First-principles data

At the ωB97X-D3(BJ) level, gaseous SiF3I (name: trifluoroiodosilane) shows a zero-point energy E_ZP of 0.284 eV, a min. harmonic vib. freq. of 178 cm-1 and a max. harmonic vib. freq. of 994 cm-1. According to r²SCAN+rVV10, wurtzite-type GaN with strontium substituted on 12.5% and germanium on 12.5% of the cation sites (no applied stress, one SQS realization with cell contents Ga36Sr6Ge6N48) (remark: not checked against measurements) has a lattice constant a of 3.271 Å and a lattice constant c of 5.292 Å. At the PBEsol ΔSCF on r²SCAN+rVV10 geometries level, a C atom (bonded to 3 H and B, and to Rh of the surface; one of 3 alike) of intact adsorbed BMe3 on bare Rh(111) (coverage 1.01 per nm²) (remark: not checked against measurements) shows a core-level C 1s binding-energy shift (relative to C bonded to 3 H and B in gaseous BMe3, after adding the adsorbate-free surface's work function) of -1.06 eV. At the spin-polarized r²SCAN+rVV10 on geometries relaxed without spin level, a shorted capacitor of tetragonal (P4mm) PbTiO3 (001) between SrO-ended SrRuO3(001) electrodes (17 cation planes thick, ending in TiO2, cubic perovskite SrRuO3 strained to fit the film, abrupt single-domain model, with Al in place of all the outermost cations at its top interface, polarized toward the top interface) (remark: the same calculation in HSE06 missed its lab check; carriers spilled into the film in r2SCAN+rVV10, so barriers and fields reflect a pinned band edge, not the interface) shows a Schottky barrier for electrons Φ_Bn (P away from the contact) of 2.01 eV, an electron injection barrier at the electrode to which the polarization points of 1.02 eV, a hole SBH at the interface on the tail side of the polarization vector of 0.00 eV and a depth of the valence-band maximum below the electrode Fermi level (P toward the interface) of 0.99 eV. According to HSE06+rVV10 on r²SCAN+rVV10 geometries, one Sb atom on a free-standing graphene monolayer with a divacancy and 4 substitutional O at its rim (remark: the same calculation in r2SCAN+rVV10 missed its lab check) has a −ΔE_ads at the most stable site, relative to the free atom of 0.20 eV, a relative energy of the permeation transition state (reference: isolated atom) of 1.53 eV, a ΔE_min (ref. adatom on pristine sheet) of 0.00 eV and an energy relative to an adatom on the pristine sheet at the transition state for passing through of 1.72 eV. At the ωB97M-V//ωB97X-D3(BJ) level, the reactant complex of the gas-phase abstraction Ir(MeCp)(cod) + CH3 → Ir(cyclo[CH2CH2CHCHCH2CHCHCH])(MeCp) + CH4 (doublet; cod: 1,5-cyclooctadiene) (remark: not checked against measurements) shows a relative enthalpy at 298 K (vs. separated reactants) of -7.5 kJ mol⁻¹. At the optB88-vdW//rev-vdW-DF2 level, the reaction CH3OH* → CH3O* + H* on Mo(110) precovered with 7.1 F per nm² (1.12 nm² cell) (remark: the same calculation in rev-vdW-DF2 missed its lab check on clean surfaces' barriers; the barrier may be too high, as the path starts above the reactants' lowest state; the layer rearranges into a higher form than its reference, and a lower one may exist) shows an activation barrier relative to the adsorbed reactant of 0.64 eV, a transition-state energy relative to the separately adsorbed products of 1.71 eV and a transition-state destabilization relative to the clean surface, both energies referenced to the gas (positive = less stable) of 0.25 eV. At the optB86b-vdW on r²SCAN geometries level, the Ni_i defect in NW in Pm-3m (remark: not checked against measurements) shows a dissolution energy of Ni, referenced to bulk Ni of 1.64 eV. According to ωB97X-D3(BJ), gaseous BMe2Br (name: bromodimethylborane) has a B–C distance (center to ligand) of 1.561 Å, a d(B–Br) of 1.935 Å, a Br–B–C angle of 118 ° and a C–B–C angle of 124 °. At the r2SCAN level, B on C's site in 4H-SiC in P63mc (on the quasi-cubic site of C, net spin 1 μB at charge 0 and 0 μB at charge -1) (remark: from an extrapolated curve; such barriers missed their lab check, and real ones can be far lower) shows a classical thermal barrier for hole capture from the 1D configuration-coordinate model, starting charge state -1 of 0.06 eV. At the LDA level, a (110) superlattice composed of the perovskites SrTiO3 and BaTiO3 (period of 3 + 1 cation planes, relaxed to zero stress) (remark: not checked against measurements) shows an E_form from 0.75 perovskite-type SrTiO3 and 0.25 perovskite-type BaTiO3 of 20.0 meV per formula unit. At the RPBE//rev-vdW-DF2 level, NV8 in P4_2/mnm (remark: not checked against measurements) shows a harmonic formation enthalpy at 298 K relative to solid V and gaseous N2 at 1 bar of -0.293 eV atom⁻¹. According to ωB97M-V//PBE0-D3(BJ), the gas-phase reaction Ti(CH2SiMe3)(NMe2)3 → Ti(NMe2)3 + CH2SiMe3 (remark: unsure, as CCSD(T) disagrees) has a bond dissociation enthalpy (BDE) at 298 K of 273.9 kJ mol⁻¹, a ΔG (298 K, 1 bar) of 211 kJ mol⁻¹, a ΔG (500 K, 1 bar) of 167 kJ mol⁻¹ and a ΔG (700 K, 1 bar) of 124 kJ mol⁻¹. According to HSE06, an Al atom (bonded to 4 O at 1.71 to 1.93 Å; 2.0 Å into the amorphous Al2O3 from the interface) in a stack of Si(001)–Al2O3 interface (remark: one small model of the interface) has a net charge on Al from ground-state IAO population analysis of 1.32 e. At the rev-vdW-DF2 level, scission of surface-bound Zn(C2H5)F into surface-bound ZnF and C2H5 on Ru(0001) (remark: this method puts whole depositions too far uphill) shows an energy of reaction with all species adsorbed separately of -0.60 eV. At the r²SCAN ΔSCF on r²SCAN+rVV10 geometries level, a surface O atom (bonded to Si, and to Si of the adsorbate; 0.5 Å below the adsorbate-free surface's top heavy atom) beside the adsorbed product of the step O-H* + SiH3(NSi2H6) → O-SiH2(NSi2H6)* + H2 on amorphous SiO2 with 4.1 OH per nm² (coverage 0.69 per nm²) (remark: its lab check passed, but had no case like this; one small patch, and a learned potential made the glass; the surface is metastable, as it has a lower form; the product may have lower forms) shows an O 1s binding energy (referenced to the vacuum level of the adsorbate-free surface, calibrated to one measured line) of 538.00 eV, an O 1s CLS relative to the substrate component of -0.20 eV, an initial-state component of the O 1s binding energy shift with respect to the substrate line of -0.23 eV and a screening component of the substrate-referenced oxygen 1s binding-energy shift of 0.03 eV. At the HSE06 + Boltzmann transport with a constant relaxation time level, CaGe2Ru2 in I4/mmm (DFT-r2SCAN optimised crystal structure) (remark: the same calculation in r2SCAN missed its lab check on Hall coefficients for a constant mean free path; so anisotropic that a polycrystal's value can lie far from the mean) shows an ordinary R_H (B ∥ a, B → 0, 295 K) of -14.0 ×10⁻¹⁰ m³/C, a 295 K low-field ordinary Hall coefficient (B along c, electrons negative, holes positive) of 3.05 ×10⁻¹⁰ m³/C and an ordinary Hall coefficient R_0 in the weak-field limit at 295 K, averaged over directions (negative for electron-like carriers) of -8.30 ×10⁻¹⁰ m³/C. At the r²SCAN on r²SCAN+rVV10 geometries level, one HF molecule in amorphous SiOCN network in which 11% of the atoms are hydrogen (simulation cell Si40O40N18C10H14) (energetically preferred site in one glass model, centered 1.83 Å from the nearest atom of the unperturbed network, closest approach H–N at 1.45 Å) (remark: not checked against measurements; the glass is a bond-switching model; for the intact gas, which may also react with the glass) shows an insertion energy (from the gas phase, negative when bound) of -0.70 eV. According to scalar-relativistic PBE0, a single gas-phase pair of neutral Cs and Re atoms (most stable electronic state found, E = 0 for the dissociated atoms) (remark: not checked against measurements) has a pair potential V(r) at r = 0.4 Å of 8697.0 eV, a pair potential V(r) at r = 0.45 Å of 6028.1 eV, a pair potential V(r) at r = 0.5 Å of 4329.2 eV, a pair potential V(r) at r = 0.6 Å of 2398.0 eV, a pair potential V(r) at r = 0.7 Å of 1383.5 eV and a pair potential V(r) at r = 0.8 Å of 822.8 eV. At the HISS level, chlorine incorporated in place of oxygen in an amorphous In-Ga-O network (In-to-Ga ratio of 1 to 5) (at an O site with original bond lengths of 1.91, 2.06 and 2.07 Å (Ga–O) and 2.33 Å (In–O)) (remark: a learned potential made the glass; not checked against measurements; one site in one model; includes a lasting rearrangement of the glass) shows an energy change on filling the oxygen vacancy from ½Cl2 (charge 0 before and +1 after, Fermi level at the conduction band edge, negative if favourable) of -1.58 eV and an energy change on filling the oxygen vacancy from ½Cl2 (charge +2 before and +1 after, Fermi level at the conduction band edge, negative if favourable) of -2.71 eV. According to r²SCAN molecular dynamics, a primary O recoil in Al2O3 (corundum lattice, primary knock-on atom with 4 bonds to Al, 190-atom simulation cell at 0 K, initial velocity along [-0.2 -0.8 1 -0.17], 61° off the direction of a bond partner, impact parameter 0.9 Å for the Al atom 3.1 Å ahead, one run at a recoil energy of 24.8 eV) has a potential energy increase ΔU with respect to the ideal lattice after 2.62 fs of 1.53 eV, a potential energy increase ΔU with respect to the ideal lattice after 3.97 fs of 3.19 eV, a potential energy increase ΔU with respect to the ideal lattice after 6.12 fs of 6.50 eV, a potential energy increase ΔU with respect to the ideal lattice after 8.5 fs of 10.57 eV, a potential energy increase ΔU with respect to the ideal lattice after 12.48 fs of 15.06 eV and a potential energy increase ΔU with respect to the ideal lattice after 18.43 fs of 16.31 eV. According to transition-state theory on ωB97M(2)//PBE0-D3(BJ), the gas-phase reaction Si(OiPr)4 → SiH(OiPr)3 + Me2CO (remark: not checked against measurements) has a lg(k∞/s⁻¹) at T = 200 °C of -20.0, a lg(k∞/s⁻¹) at T = 300 °C of -14.1 and a lg(k∞/s⁻¹) at T = 400 °C of -9.9. At the r²SCAN+rVV10 level, polar o-HfO2 with 3.12% of the cations replaced by Mg and 1.56% of the O sites left vacant as compensation ((111) film with ε_xx = ε_yy = -1% in the film plane, one Hf31MgO63 SQS supercell, homogeneous reversal via space group Pbcm, O atoms traversing the cation planes) (remark: not checked against measurements) shows a ferroelectric switching barrier of 155.8 meV per formula unit, an energy of the switched state relative to the initial state, with the dopant sites unchanged of 0.4 meV per formula unit, a ferroelectric polarization P_s along c, half of the total reversal 2P_s of 66.0 μC/cm² and a P_s along the film normal of 38.9 μC/cm². At the ωB97M-V//ωB97X-D3(BJ) level, the gas-phase dissociation IrCp(chd)⁺ → IrCp + chd⁺ (chd: 1,3-cyclohexadiene) (remark: not checked against measurements) shows an E_diss at 0 K of 5.94 eV.